HSE06+D3(BJ) gives monoclinic C6H5N3OS (space group P2_1, No. 4) (at a pressure of 2 GPa) a calculated E_gap of 3.44 eV.
DFT-HSE06 gives orthorhombic Fe2TlTe3 (space group Cmcm, No. 63) (parallel spin configuration) a calculated E_gap of 0.00 eV.